Within LDA, TiVMo<sub>2</sub>O<sub>6</sub> (R3) ((0001) in-plane biaxial strain of +3.6%) (remark: doubtful) is found to have a total magnetic moment per atom of 0.09 μB per atom.
Within HISS, Fr<sub>2</sub>MoOBr<sub>5</sub> (I4mm) (in the unit cell of Fr<sub>2</sub>MoOCl<sub>5</sub>) is found to have a total magnetic moment per atom of 0.11 μB per atom.
Within LDA+U, ErCu4Zn (F-43m) (using the ScCu4Zn cell parameters) is found to have a total magnetic moment per atom of 0.49 μB per atom.
Within r²SCAN+SOC, FePdP (P4/nmm) is found to have a total magnetic moment per atom of 0.31 μB per atom.
ordered MnS<sub>0.2</sub>Se<sub>0.6</sub>Te<sub>0.2</sub> (R3m) was studied in r2SCAN (remark: not the ground state), where its total magnetic moment per atom equals 2.50 μB per atom.
GdY<sub>3</sub>Ir<sub>6</sub>Ga<sub>2</sub> (R3m) was studied in r2SCAN, where its total magnetic moment per atom equals 0.59 μB per atom.
Within r²SCAN+rVV10, Zn5NiO6 (C2/m) is found to have a total magnetic moment per atom of 0.17 μB per atom.
wolframite-type NiMoO4 (P2/c) was studied in M05 (remark: not the ground state), where its total magnetic moment per atom equals 0.33 μB per atom.